Formula & Space group & Method & Magnetic moment per atom [μ_B/atom] \\
\hline
tetragonal NiCu$_6$Ge & P4/mmm & HSE06 & 0.0 \\
Cl1 F2 Sc1 & Pmmn, no. 59 & HSE06+D3 & 0.0 \\
TaMoC & P4/nmm & revTPSS & 0.0 \\
HfNiB & Pnma & r2SCAN & 0.0 \\
orthorhombic HfMo$_2$N$_4$ & Pnnm & r2SCAN & 0.0 \\
rhombohedral CaCu$_3$ & R-3m & r2SCAN & 0.0 \\
Ca3WO6 & P21/c & r²SCAN+rVV10 & 0.0 \\
triclinic BeSi$_{12}$N$_{16}$ & P1 & r2SCAN & 0.0 \\
cubic Mg$_4$Mn$_4$Fe$_3$H$_{22}$ & P-43m & r2SCAN & 0.0 \\
rhombohedral Cu$_6$Te$_3$S & R3c & r²SCAN+rVV10 & 0.0 \\
PtAuHg2 & I4/mmm & r2SCAN & 0.0 \\
trigonal YTh$_2$N$_2$ & P-3m1 & r2SCAN & 0.2 \\
hexagonal YPd$_3$Pt$_2$ & P6/mmm & r2SCAN & 0.0 \\
rhombohedral Ac$_3$MgIr & R3m & PBEsol & 0.0 \\
hexagonal RhPd$_3$Si$_2$ & P-62m & r2SCAN & 0.0 \\
Hf4NiAg2Te & Cmcm & r2SCAN & 0.0 \\